First-principles data

Within PBEsol+DMFT, CaCoS2O8 in C2/m is found to have a largest screened d-shell local moment in the paramagnetic phase of 2.886 μ_B and a maximum instantaneous local moment of a d shell of 2.907 μ_B.
Ni2Ir in P-6m2 was studied in PBEsol+DMFT, where its largest screened d-shell local moment in the paramagnetic phase equals 0.335 μ_B, its maximum instantaneous local moment of a d shell equals 1.051 μ_B and its quasi-particle mass in units of the bare band mass equals 1.761.
Ni2Cu3 in R-3m was studied in PBEsol+DMFT, where its largest screened d-shell local moment in the paramagnetic phase equals 0.214 μ_B, its maximum instantaneous local moment of a d shell equals 1.000 μ_B and its quasi-particle mass in units of the bare band mass equals 1.845.
Within PBEsol+DMFT, dinickel orthosilicate spinel (-0.8% biaxial strain in the (110) plane) is found to have a largest screened d-shell local moment in the paramagnetic phase of 1.876 μ_B and a maximum instantaneous local moment of a d shell of 1.908 μ_B.
Within PBEsol+DMFT, Ca2MnI6 in P-31m is found to have a largest screened d-shell local moment in the paramagnetic phase of 4.875 μ_B and a maximum instantaneous local moment of a d shell of 4.888 μ_B.
Within PBEsol+DMFT, Co2NbSi2 in Fmmm is found to have a largest screened d-shell local moment in the paramagnetic phase of 0.105 μ_B, a maximum instantaneous local moment of a d shell of 1.737 μ_B and a quasi-particle mass in units of the bare band mass of 1.264.
Within PBEsol+DMFT, MnWPt10 in C2/m (remark: not the ground state) is found to have a largest screened d-shell local moment in the paramagnetic phase of 3.928 μ_B and a maximum instantaneous local moment of a d shell of 4.022 μ_B.
Within PBEsol+DMFT, ScPdP in F-43m (on the lattice of ScPdAs) is found to have a largest screened d-shell local moment in the paramagnetic phase of 0.000 μ_B and a maximum instantaneous local moment of a d shell of 0.785 μ_B.
Within PBEsol+DMFT, vanadium(II) sulfide (VS) in Pnma is found to have a largest screened d-shell local moment in the paramagnetic phase of 0.389 μ_B, a maximum instantaneous local moment of a d shell of 1.882 μ_B and a quasi-particle mass in units of the bare band mass of 1.479.
Within PBEsol+DMFT, ordered W0.5Mo0.5Pt in Pmmm is found to have a largest screened d-shell local moment in the paramagnetic phase of 0.142 μ_B, a maximum instantaneous local moment of a d shell of 1.753 μ_B and a quasi-particle mass in units of the bare band mass of 1.052.
Within PBEsol+DMFT, IrNi in R-3m is found to have a largest screened d-shell local moment in the paramagnetic phase of 0.176 μ_B, a maximum instantaneous local moment of a d shell of 1.046 μ_B and a quasi-particle mass in units of the bare band mass of 1.380.
Within PBEsol+DMFT, ordered Ta0.75Nb0.25 in Cmcm is found to have a largest screened d-shell local moment in the paramagnetic phase of 0.121 μ_B, a maximum instantaneous local moment of a d shell of 1.732 μ_B and a quasi-particle mass in units of the bare band mass of 1.028.
Within PBEsol+DMFT, TiTaAl in P6_3/mmc is found to have a largest screened d-shell local moment in the paramagnetic phase of 0.093 μ_B, a maximum instantaneous local moment of a d shell of 1.635 μ_B and a quasi-particle mass in units of the bare band mass of 1.075.
Within PBEsol+DMFT, CsCl-type FeV (-2% biaxial strain in the (001) plane) is found to have a largest screened d-shell local moment in the paramagnetic phase of 0.861 μ_B, a maximum instantaneous local moment of a d shell of 1.913 μ_B and a quasi-particle mass in units of the bare band mass of 2.042.
Within PBEsol+DMFT, CoNi7 in Fm-3m (on the lattice of CoIr7) is found to have a largest screened d-shell local moment in the paramagnetic phase of 1.883 μ_B and a maximum instantaneous local moment of a d shell of 1.993 μ_B.
Ir2NiPt2 in R-3m was studied in PBEsol+DMFT, where its largest screened d-shell local moment in the paramagnetic phase equals 0.340 μ_B, its maximum instantaneous local moment of a d shell equals 1.038 μ_B and its quasi-particle mass in units of the bare band mass equals 1.403.